Calculations on substitutional Cl on the O site in AuNi₃O (Pm3̄m, No. 221) (1 of 7 replaced) with r²SCAN yield a lattice parameter a of 3.868 angstrom, a ⟨dNN⟩ (dopant site, 6-fold coordination) of 2.072 angstrom and a lattice volume change on a per-atom basis of 2.818 %. Calculations on GaP with HSE06 yield a lattice parameter a of 5.465 angstrom. In experiments on GaP (F-43m), a = 5.45 Å (300 K). Calculations on substitutional Ti on the Zr site (site 2 of 2) in Zr₄LaSe₈ (R3̄m, No. 166) (1 of 16 replaced) with r²SCAN yield a lattice parameter a of 7.575 angstrom, a c-axis length of 21.28 angstrom, a ⟨dNN⟩ (dopant site, 6-fold coordination) of 2.638 angstrom and a lattice volume change on a per-atom basis of -0.340 %. With r²SCAN, we obtain for substitutional W on the Mg site in ilmenite-type MgSiO₃ (1 of 14 replaced) a lattice parameter a of 4.733 angstrom, a c-axis length of 13.72 angstrom, a ⟨dNN⟩ (dopant site, 6-fold coordination) of 2.152 angstrom and a lattice volume change on a per-atom basis of 1.246 %. Calculations on In₂BiSbTe₆ (Pm, No. 6) with r²SCAN+D3(BJ) yield a lattice parameter a of 7.440 angstrom, a lattice constant b of 4.300 angstrom, a c-axis length of 10.51 angstrom, a density of 6.742 g/cm^3, an average distance from each atom to its closest neighbor of 2.969 angstrom and a β (conventional cell) of 103.8 °. Calculations on substitutional Pb on the Mg site in Pt₃Mg₂Si (R3̄m, No. 166) (1 of 8 replaced) with r²SCAN yield a lattice parameter a of 5.458 angstrom, a c-axis length of 11.41 angstrom, a ⟨dNN⟩ (dopant site, 16-fold coordination) of 3.152 angstrom and a lattice volume change on a per-atom basis of 2.099 %. With r²SCAN+D3(BJ), we obtain for Bi substituting for Se in WSSe (P-6m2) (25% Bi) a lattice parameter a of 3.231 angstrom, a c-axis length of 13.13 angstrom, a ⟨dNN⟩ (dopant site, 3-fold coordination) of 2.955 angstrom and a lattice volume change on a per-atom basis of 3.029 %. Calculations on Sn substituting for Pb in rock-salt PbTe (Fm-3m) (1 in 16) with r²SCAN yield a lattice parameter a of 6.528 angstrom, a ⟨dNN⟩ (dopant site, 6-fold coordination) of 3.226 angstrom and a lattice volume change on a per-atom basis of -0.423 %. With r²SCAN+D3(BJ), we obtain for Sb2SnSe5 (P1) a lattice parameter a of 6.545 angstrom, a lattice constant b of 6.846 angstrom and a c-axis length of 7.016 angstrom. With r²SCAN, we obtain for CuAg₆ (R3̄, No. 148) a lattice parameter a of 7.566 angstrom, a c-axis length of 6.994 angstrom, a density of 10.21 g/cm^3, an average distance from each atom to its closest neighbor of 2.793 angstrom and a minimum distance between any two atoms of 2.786 angstrom. With r²SCAN, we obtain for TaTe4 (C2/c) a lattice parameter a of 9.352 angstrom, a lattice constant b of 9.370 angstrom and a c-axis length of 6.928 angstrom. With r²SCAN, we obtain for CaMg11Pd (C2/m) a lattice parameter a of 5.747 angstrom, a lattice constant b of 14.40 angstrom and a c-axis length of 7.650 angstrom.